Calculated properties

We ran HSE on VMnAl2 (P4/mmm, tetragonal) and found that its calculated electronic band gap is 0.00 eV.
We ran PET-MAD-S 1.6 (machine-learned potential) on ordered CdS0.25Se0.25Te0.5 (I-42m, tetragonal) and found that its volume per atom is 31.0 Å³ per atom.
We ran HSE on CrTa4NbGe6 (P2/m) and found that its density of states N(E) averaged over approximately E_F ± 0.4 eV is 0.421 states/eV per atom, its degree of spin polarisation around E_F is 6.19 % and its largest atomic spin magnetic moment is 3.450 μB.
When Ru6SiSb (P4/mmm) is calculated with MACE-MPA-0 (machine-learned potential), the bulk elastic modulus is 239 GPa.
When ordered Sn0.25Ge0.5Si0.25O2 (Cmmm, orthorhombic) ([010] axis strained uniaxially by -1.6%) is calculated with r²SCAN, the volume per atom is 9.5 Å³ per atom.
We ran HSE on Cs2AuRhF6 (Fm-3m, cubic) and found that its calculated electronic band gap is 2.82 eV.
We ran DFT-LDA on Nb2NiSb (P2_1/m, monoclinic) (remark: doubtful: it includes the strain energy of another functional's geometry) and found that its formation enthalpy is -0.19 eV atom⁻¹.
We ran HSEsol+SOC on Sn2HgS3 (I4/mmm, tetragonal) and found that its calculated electronic band gap is 0.00 eV.